Simulation summary

[RPBE on rescaled r2SCAN geometries] Ti in P63/mmc, freestanding 1.16 nm (0001) film, number of atomic layers: 5, T: 300 K, transport axis: [11-20] (remark: not checked against measurements; functionals differ widely on its moments): ballistic conductance per width G/W at -0.2 eV relative to the Fermi level = 10.0 G₀/nm, ballistic conductance per width G/W at -0.1 eV relative to the Fermi level = 8.69 G₀/nm, ballistic conductance per width G/W at +0.1 eV relative to the Fermi level = 10.6 G₀/nm, ballistic conductance per width G/W at +0.2 eV relative to the Fermi level = 14.5 G₀/nm
[r2SCAN ΔSCF on r2SCAN+rVV10 geometries] hydroxylated monoclinic HfO2(-111), with 2.3 terminal OH and 2.3 bridging OH per nm², N atom (bonded to H and 2 C, and to Hf of the surface; donating an H bond to O) of intact adsorbed HNEtMe, coverage 0.76 per nm² (remark: its lab check passed, but had no case like this): E_B(N 1s) (adsorbate-free surface E_vac = 0, calibrated to one experimental line) = 404.32 eV
[rev-vdW-DF2] 4H-SiC(0001), with one OH on each top Si atom, ordered monolayer of the aminosilane C6H17NSi (O-H* + R-SiMe2(NMe2) → O-SiMe2R* + HNMe2, R = ethyl) (remark: not checked against measurements; on the hexagonally stacked one of this polytype's two terraces; a small difference, which magnifies errors): reaction energy ΔE_r per molecule inserted into the monolayer (from 2.04 to 2.44 molecules/nm², negative if downhill) = 1.1 eV, reaction energy ΔE_r per molecule inserted into the monolayer (from 2.44 to 3.05 molecules/nm², negative if downhill) = -1.3 eV
[HISS] diamond cubic Si in Fd-3m, Au on Si's site next to interstitial Mn, net spin 3 μB at charge +1 and 4 μB at charge 0 (remark: may be a broken-symmetry spin state; this method missed its lab check): charge-state transition level (+/0) referenced to the VBM = 0.61 eV, charge-state transition level (+/0) under the CBM = 0.82 eV
[ωB97X-D3(BJ)] product complex of the gas-phase protolysis Ru(dmpd)2 + CH3OH → Ru(CH3O)(dmpd) + Hdmpd, singlet; Hdmpd: 2,4-dimethyl-1,3-pentadiene, dmpd: 2,4-dimethylpentadienyl: ΔS with respect to the free reactants at 298 K and 1 bar = -159.3 J/(mol K), Hirshfeld fragment charge (first reactant) = 0.29 e
[harmonic transition-state theory on optB88-vdW//rev-vdW-DF2] the reaction MoO2(acac)2* → MoO2(CH3C(O)CC(CH3)O)(acac)* + H* on Mo(110) precovered with 3.4 C2H5 per nm², 1.75 nm² cell, acac: acetylacetonate (remark: the same calculation in rev-vdW-DF2 missed its lab check on clean surfaces' barriers; may be too fast, as any rise to the separated fragments isn't counted): log10(k_f/s⁻¹) at 200 °C = 6.0, log10(k_f/s⁻¹) at 300 °C = 7.3, log10(k_f/s⁻¹) at 400 °C = 8.2, decadic logarithm of the reactive sticking coefficient at 300 °C in the absence of blocking by the layer = 0.0
[HSE06] rhombohedral LaAlO3, complex formed by substitutional Sr on the La site and substitutional Mg on the Al site, energetically preferred configuration in each charge state (remark: rough, as the host's stress is far from linear; not checked against measurements): algebraically smallest eigenvalue of P_ij, the elastic dipole tensor, in the 0 charge state (positive if the crystal expands) = 7.4 eV, second-largest principal component of the elastic dipole tensor for charge state 0 (positive if the defect expands the lattice) = 18.3 eV, maximum eigenvalue of the elastic dipole tensor P_ij for q = 0 (positive = expansive) = 20.5 eV
[r²SCAN] amorphous oxide of In and Zn in the atomic ratio 5:1, In atom (bonded to 6 O; 2.62 Å from the defect) at interstitial H (charge +1; as a hydroxyl; nearest metals In at 2.6 Å, In at 2.6 Å, In at 2.6 Å, In at 2.8 Å and Zn at 2.8 Å) (remark: such values missed their lab check, which had only other elements; a learned potential made the glass; includes a lasting rearrangement of the glass): ¹¹⁵In nuclear quadrupole coupling constant (C_Q) = -181 MHz, EFG asymmetry parameter η = 0.80
[HSE06 ΔSCF on r2SCAN geometries] Ga2O3 in the amorphous state, nearest metal to an H on metal at an O vacancy holding one H (charge -1; with two electrons trapped on metals) (remark: not checked against measurements; a learned potential made the glass; some sites aren't minima in HSE06; some sites include a lasting rearrangement of the glass): 1-standard-deviation spread of the Ga 2p XPS chemical shift over the 24 sites at which that atom is gallium = 0.31 eV
[r2SCAN+rVV10] isolated In adatom on H-covered Ru(0001) (1 ML H, fcc sites) (remark: this method missed its lab check on barriers): activation energy for adatom hopping along the easiest direction = 0.078 eV
[LAK on r2SCAN geometries] 3C-SiC (F-43m) with Be on 1.56% of the Si sites (7.6×10²⁰ cm⁻³), periodic array of neutral dopants, at the undoped r2SCAN lattice, site symmetry 3m, no spin-orbit coupling (remark: the same calculation in HSE06 missed its lab check; another form is close in energy, and other methods may prefer it; the mass is rough, as the band is strongly mixed): optical effective mass of holes m*_opt = 0.816 mₑ, unscreened plasma frequency = 1.13 eV
[harmonic transition-state theory on rev-vdW-DF2] reaction Al(CH3)3* → Al(CH3)2* + CH3* on Al/Sc-terminated Al3Sc(111) precovered with 2.5 Me-amd per nm², 2.03 nm² cell, Me-amd: N,N'-dimethylacetamidinate (remark: this method missed its lab check on clean surfaces' barriers; the layer rearranges into a higher form than its reference, and a lower one may exist; the barrier may be too high, as the path starts above the reactants' lowest state; the surface itself rearranges): log10(k_f/s⁻¹) at 200 °C = 4.1, log10(k_f/s⁻¹) at 300 °C = 5.4, log10(k_f/s⁻¹) at 400 °C = 6.4
[transition-state theory on RPBE//r2SCAN+rVV10] adsorbate-free Al(111), reaction OMe* → H2C=O* + H* (ligand's decomposition on a metal; following MeOH → OMe* + H), in-plane supercell area 1.10 nm²: log10[k(100 °C)/s⁻¹] = -10.8, log10[k(200 °C)/s⁻¹] = -5.9, log10[k(300 °C)/s⁻¹] = -2.7, log10[k(400 °C)/s⁻¹] = -0.4
[rev-vdW-DF2] H2O2* → 2 OH* on O-precovered Ir(111) (9.7 O/nm²), slab cell with a surface area of 1.03 nm² (remark: this method missed its lab check on clean surfaces' barriers; a structure isn't fully relaxed; the layer rearranges into a higher form than its reference, and a lower one may exist; the search may have missed a lower arrangement of the layer): transition-state destabilisation relative to the clean surface, both energies referenced to the gas (positive = less stable) = 0.43 eV
[LAK on r2SCAN geometries] amorphous oxide of Ga and Zn in the atomic ratio 5:1, O atom (bonded to 3 Ga; 3.65 Å from the defect) at interstitial H (charge -1; as H on metal; nearest metals Ga at 1.6 Å, Zn at 1.9 Å, Ga at 3.0 Å, Ga at 3.2 Å and Ga at 3.2 Å) (remark: such values missed their lab check; a learned potential made the glass; usually not the lowest form at this charge): electric quadrupole coupling constant C_Q of the O-17 nucleus = 5.50 MHz
[PBEsol] layered hexagonal (held flat) ZnO with Na on 4.17% of the cation sites and Ga on 4.17% of the cation sites, stress-free, one quasi-random Zn44Na2Ga2O48 cell (remark: not checked against measurements): energy relative to the wurtzite phase = 109.2 meV per formula unit
[r2SCAN on r2SCAN+rVV10 geometries] InGaZnO4 in the amorphous state, reaction Zn-O + H2 → Zn-H + H-O of one molecule with one Zn-O bond, typical-bond average, N = 3 (remark: barely checked against measurements; a learned potential made the glass; probably about 0.2 eV too low, to judge by coupled cluster on molecules; the search is unsure in glasses with a metal; reducing the cations instead may be far more favourable): TS energy (relative to the isolated molecule and bare glass) = 1.66 eV
[r2SCAN on r2SCAN+rVV10 geometries] (10-10) surface of AlN with one NH2 group bound to each outermost aluminum atom and one hydrogen atom to each outermost nitrogen atom, surface N atom (bonded to 2 H and Al, and to Al of the adsorbate; donating 2 H bonds to N; level with the adsorbate-free surface's top heavy atom) beside the adsorbed product of the step N-AlEt2* + N2H4 → N-AlEt(NHNH2)* + C2H6 (earlier: AlEt3 monomer binds at N-H and loses Et as C2H6), coverage = 1.08/nm2 (remark: the product may have lower forms): net Bader charge of the nitrogen atom in the ground state = -1.74 e, QTAIM charge of N in the presence of the core hole, including the hole's charge = -1.49 e
[r2SCAN+rVV10 on rev-vdW-DF2 geometries] bare Ni(111) substrate, ordered monolayer of the carboxylic acid C9H18O2 (R-COOH → RCOO* + ½ H2, R = octyl), 4.81 molecules per square nanometre, with 1 in the computational cell (remark: not checked against measurements; uncertain by about 0.2 μB): coating-induced spin moment change of the ferromagnetic slab = 0.0 μB per molecule
[r2SCAN+rVV10] a 4-atom Bi cluster on hydroxylated α-Al2O3(0001), with 15.3 bridging OH per nm², unreacted with the surface (remark: this method missed its lab check; the flat form isn't level): relative energy of the upright or heaped isomer with respect to the flat-lying isomer = -1.50 eV
[BEEF-vdW on rev-vdW-DF2 geometries] clean rutile SnO2(110) slab, ordered monolayer of the alcohol C4H10O (R-OH → RO* + H*, R = butyl, H* on a surface anion) (remark: not checked against measurements; sensitive to the slab's thickness; a small difference, which magnifies errors; at one density or more, protons moved, so the layer isn't quite the equation's product): reaction energy ΔE_r per molecule inserted into the monolayer (from 3.11 to 4.66 molecules/nm², negative if downhill) = -0.7 eV
[HSE06 on r2SCAN geometries] amorphous mixed oxide of indium, gallium and zinc in the atomic proportions 2:3:1, O atom (bonded to 1 In and 2 Ga; 3.74 Å from the defect) at interstitial H (charge -1; as H on metal; nearest metals In at 2.0 Å, In at 2.0 Å, Ga at 2.6 Å, Zn at 3.2 Å and In at 3.3 Å) (remark: such values missed their lab check; a learned potential made the glass; usually not the lowest form at this charge): electric quadrupole coupling constant C_Q of the O-17 nucleus = 6.48 MHz
[r2SCAN+rVV10//rev-vdW-DF2] the reaction AlCl2* → AlCl* + Cl* on Al/Cu-terminated η2-CuAl(001) (axes b < c < a) (remark: the same calculation in rev-vdW-DF2 missed its lab check): transition-state energy relative to the adsorbed reactant = 0.71 eV
[HSE06] vacant O site near the boundary between non-crystalline La2O3 and non-crystalline SiO2, distance to interface 2 = 0.1 Å, in a-SiO2, nearest neighbors 2 × La, 1 × Si (remark: one site in one model; a metastable level; a nearby site is lower; a lower state of another sort isn't counted; includes a wider rearrangement of the stack; not converged with the cell's size; this method missed its lab check; includes rebonding): unrelaxed trap level (+1 → +2, initial-state geometry) above the valence band top of amorphous La2O3 = -0.09 eV, energy gained by relaxing the defect in charge state +2 from the geometry of charge state +1 = 3.77 eV, ΔQ (+2/+1) = 32.1 amu^½ Å